crystal & case & functional & lowest Wiberg bond order from Ti to the ligand's phenolic O & highest Wiberg bond order from Ti to the ligand's phenolic O & Wiberg bond order from Ti to hydroxide & Wiberg bond order from Ti to water \\
\hline
[Ti(C$_6$H$_4$O$_2$)$_2$(OH)(H$_2$O)]− in water & distorted octahedral, singlet, ligand bound by 4 phenolic O; ligand, in any protonation state: catecholate & ωB97M-V/SMD//B3LYP-D4 with no outer waters & 0.59 & 0.71 & 0.89 & 0.30 \\